Simulation summary

KSbP2S7 in C2, neutral S vacancy (site 1 of 4), 33-atom cell, from the pure elements
functional: DFT-PBE
energy of formation: 0.3 eV

Sn2GeSiO8 in No. 47, neutral Ge_Sn center (site 1 of 2), 24-atom cell, from the pure elements
functional: MACE-MPA-0 (machine-learned potential)
energy of formation: 0.0 eV

platinum palladium nickel silicide PtPd3Ni2Si3 in No. 38, neutral V_Pd center (site 2 of 2), 36-atom cell, from the pure elements
functional: DFT-PBE
remark: doubtful: it includes the strain energy of another functional's geometry
energy of formation: 1.4 eV

yttrium boride YB6 in No. 221, neutral V_B center, 28-atom cell, B-rich
functional: PET-OMat-S (machine-learned potential)
energy of formation: 2.7 eV

tin lead selenide Sn3PbSe4 in No. 221, neutral Se_Pb center, 32-atom cell, from the pure elements
functional: DFT-r2SCAN
remark: doubtful
energy of formation: 3.0 eV

lithium iron phosphide LiFeP in No. 129, neutral V_Fe center, 24-atom cell, from the pure elements
functional: DFT-r2SCAN
energy of formation: 1.0 eV

magnesium cadmium zinc oxide Mg3CdZn2O6 in No. 156, neutral Cd_Zn center (site 1 of 2), 36-atom cell, from the pure elements
functional: WC
remark: doubtful: it includes the strain energy of another functional's geometry
energy of formation: 1.0 eV

Pt5S2Se8 in No. 1, neutral V_S center (site 2 of 2), 30-atom cell, from the pure elements
functional: rev-vdW-DF2
remark: doubtful: it includes the strain energy of another functional's geometry
energy of formation: 2.2 eV

Be-Li compound Be2Li in No. 227, neutral Li_Be center, 48-atom cell, Be-rich
functional: PBE+D4
remark: doubtful: it includes the strain energy of another functional's geometry
energy of formation: 0.4 eV

SrBiS2F, neutral V_S center (5-fold site) in a sheet, 20-atom cell, from the pure elements
functional: PET-MAD-S 1.6+D3(BJ) (machine-learned potential)
energy of formation: 2.3 eV

Al4Sb3As in No. 215, neutral O_i center, 32-atom cell, from the pure elements
functional: MS2
remark: doubtful: it includes the strain energy of another functional's geometry
energy of formation: -2.0 eV

TiNbCN in P4/mmm, neutral Ti-on-Nb antisite, 32-atom cell, from the pure elements
functional: DFT-r2SCAN
remark: doubtful: it includes the strain energy of another functional's geometry
energy of formation: -1.2 eV

zinc indium sulfide ZnIn2S4 in No. 227, neutral In_Zn center, 28-atom cell, from the pure elements
functional: DFT-PBEsol
remark: doubtful: it includes the strain energy of another functional's geometry
energy of formation: 1.3 eV

Hf2Ti3CN4 in No. 160, neutral N_i center, 40-atom cell, from the pure elements
functional: TPSS
remark: doubtful: it includes the strain energy of another functional's geometry
energy of formation: 4.1 eV

WMoSe3Te in No. 156, neutral V_W center, 24-atom cell, from the pure elements
functional: r2SCAN+rVV10
remark: doubtful: it includes the strain energy of another functional's geometry
energy of formation: 3.2 eV

lanthanum yttrium oxide La5YO9 in No. 8, neutral V_O center (site 9 of 9), 30-atom cell, from the pure elements
functional: DFT-PBEsol
energy of formation: 6.5 eV

tungsten sulfide WS2, neutral W_S center in a sheet, 36-atom cell, W-rich
functional: SevenNet-l3i5 (machine-learned potential)
energy of formation: 3.8 eV

eskolaite (Cr2O3), neutral H_i center, 40-atom cell, Cr-rich
functional: DFT-PBEsol
energy of formation: 1.7 eV

marcasite FeS2 in Pnnm, neutral S vacancy, 24-atom cell, Fe-rich
functional: PET-OMat-S (machine-learned potential)
energy of formation: 1.8 eV

tungsten molybdenum sulfide WMo2S6, neutral Mo_W center in a sheet, 36-atom cell, from the pure elements
functional: DFT-PBEsol
energy of formation: -0.2 eV

cobalt nickel silicide Co3NiSi8 in No. 221, neutral V_Co center, 24-atom cell, from the pure elements
functional: DFT-r2SCAN
energy of formation: 2.8 eV

Cd3Hg2S4Se in No. 8, neutral Se_S center (site 3 of 4), 30-atom cell, from the pure elements
functional: r2SCAN+D4
remark: doubtful: it includes the strain energy of another functional's geometry
energy of formation: 0.0 eV

LaIrSi3 in I4mm, neutral Ir-on-Si antisite (5-fold site), 25-atom cell, from the pure elements
functional: DFT-PBEsol
energy of formation: -0.1 eV

Ge3Si3N8 in No. 5, neutral O_i center, 28-atom cell, from the pure elements
functional: DFT-PBE
remark: doubtful
energy of formation: 1.3 eV